Simulation summary

PBEsol predicts that tetragonal Mo<sub>2</sub>PrSi<sub>2</sub>C (P4/mmm) (biaxial ε<sub>∥</sub> = -2.25%, (001) plane) has a density of states within about 0.2 eV of the Fermi energy of 0.529 states/eV per atom, an E<sub>strained</sub> − E<sub>unstrained</sub> of 23.90 meV atom⁻¹ and an avg. in-plane stress (+ = tension) of -10.98 GPa.
r2SCAN gives NbW4Mo2 (Cm) (-1.5% biaxial strain in the (001) plane) a density of states within about 0.2 eV of the Fermi energy of 0.390 states/eV per atom, an E<sub>strained</sub> − E<sub>unstrained</sub> of 11.20 meV atom⁻¹ and an avg. in-plane stress (+ = tension) of -7.231 GPa.
vdW-DF2 gives rhombohedral SnPdCaGe (R3m) a density of states within about 0.2 eV of the Fermi energy of 0.470 states/eV per atom and an average electron speed at the Fermi level of 5.118 10⁵ m/s.
PBEsol gives rhombohedral AgBaCl<sub>6</sub> (R-3m) a density of states within about 0.2 eV of the Fermi energy of 0.331 states/eV per atom.
SG4 gives Ca2IrNi3P4 (P-4m2) (at 8 GPa) a density of states within about 0.2 eV of the Fermi energy of 0.525 states/eV per atom.
HSE06 predicts that tetragonal ordered Ba<sub>0.5</sub>Sr<sub>0.5</sub>MgSi (P4mm) (-2.4% uniaxial strain parallel to [100]) has a density of states within about 0.2 eV of the Fermi energy of 0.042 states/eV per atom.
HSE06 gives hexagonal AlPd<sub>3</sub> (P6<sub>3</sub>/mmc) a density of states within about 0.2 eV of the Fermi energy of 0.288 states/eV per atom, a C<sub>11</sub> of 221.5 GPa, a C<sub>12</sub> of 150.2 GPa, a C<sub>13</sub> of 135.2 GPa, a C<sub>33</sub> of 275.8 GPa and a C<sub>44</sub> of -6.84 GPa.
PBEsol gives tetragonal USbTe (P4/nmm) a density of states within about 0.2 eV of the Fermi energy of 2.441 states/eV per atom, a spin polarization near the Fermi level of 88.77 %, a G<sub>Hill</sub> of 37.00 GPa, a VRH Young's modulus of 95.12 GPa, a C<sub>11</sub> of 116.0 GPa and a C<sub>12</sub> of 88.55 GPa.
SOGGA gives orthorhombic ordered Mg<sub>0.5</sub>Zn<sub>0.5</sub>LaGe (Immm) (lattice parameters set to MgZnLa<sub>2</sub>Sn<sub>2</sub> values) a density of states within about 0.2 eV of the Fermi energy of 0.512 states/eV per atom.
r2SCAN gives orthorhombic ordered PbMg<sub>0.5</sub>Zn<sub>0.5</sub>S<sub>2</sub> (Pmmm) a density of states within about 0.2 eV of the Fermi energy of 0.113 states/eV per atom.
r2SCAN gives tetragonal SnCo<sub>2</sub>Ni<sub>5</sub> (I4/mmm) a density of states within about 0.2 eV of the Fermi energy of 0.785 states/eV per atom, a spin polarization near the Fermi level of -56.02 %, a G<sub>Hill</sub> of 78.04 GPa, a VRH Young's modulus of 206.9 GPa, a C<sub>11</sub> of 251.3 GPa and a C<sub>12</sub> of 190.8 GPa.
HSE06 predicts that orthorhombic Cd<sub>4</sub>AuAgZr<sub>2</sub> (Amm2) has a density of states within about 0.2 eV of the Fermi energy of 0.445 states/eV per atom.
PBEsol gives CoSbTe (Pmn21) (on the lattice of IrSbTe) a density of states within about 0.2 eV of the Fermi energy of 0.350 states/eV per atom.
HISS predicts that orthorhombic Ga<sub>4</sub>Ti<sub>2</sub>Hf (Immm) (pressure: 4 GPa) has a density of states within about 0.2 eV of the Fermi energy of 0.314 states/eV per atom.
PBEsol gives PtPd3Ge4 (Pm) a density of states within about 0.2 eV of the Fermi energy of 0.257 states/eV per atom.
r2SCAN predicts that RuPt (P4/mmm) has a density of states within about 0.2 eV of the Fermi energy of 1.330 states/eV per atom and an average electron speed at the Fermi level of 4.885 10⁵ m/s.
r2SCAN+rVV10 gives orthorhombic Fe<sub>2</sub>MnB<sub>4</sub> (Immm) a density of states within about 0.2 eV of the Fermi energy of 0.466 states/eV per atom, a spin polarization near the Fermi level of -47.41 % and a largest on-site spin moment of 2.192 μ_B.
HSE12s gives orthorhombic SnAu<sub>3</sub>Cu<sub>2</sub> (Cmmm) a density of states within about 0.2 eV of the Fermi energy of 0.234 states/eV per atom, a G<sub>Hill</sub> of 17.89 GPa, a VRH Young's modulus of 50.98 GPa, a Hill-averaged Poisson ratio of 0.425, a polycrystalline longitudinal sound velocity of 3.146 km/s and a polycrystalline shear wave velocity of 1.137 km/s.
WC predicts that Pt7Sn (Fm-3m) has a density of states within about 0.2 eV of the Fermi energy of 1.134 states/eV per atom.
r2SCAN gives tetragonal CdNi<sub>5</sub>P (P4/mmm) (lattice parameters set to Ni<sub>5</sub>InP values) a density of states within about 0.2 eV of the Fermi energy of 0.876 states/eV per atom, a G<sub>Hill</sub> of 68.23 GPa, a VRH Young's modulus of 181.7 GPa, a C<sub>11</sub> of 247.8 GPa, a C<sub>12</sub> of 160.4 GPa and a C<sub>13</sub> of 135.7 GPa.
optPBE-vdW predicts that tetragonal Ga<sub>6</sub>NiSr (P4/mmm) (lattice parameters set to CaNiGa<sub>6</sub> values) has a density of states within about 0.2 eV of the Fermi energy of 0.301 states/eV per atom.
r2SCAN gives rhombohedral TaHf<sub>3</sub>C<sub>2</sub>N<sub>2</sub> (R-3m) a density of states within about 0.2 eV of the Fermi energy of 0.267 states/eV per atom.
r2SCAN predicts that cubic PbCd<sub>3</sub>Te<sub>4</sub> (Pm-3m) has a density of states within about 0.2 eV of the Fermi energy of 0.221 states/eV per atom.
HSE12s+SOC gives Hf3WCo2Ge3 (Amm2) a density of states within about 0.2 eV of the Fermi energy of 0.255 states/eV per atom.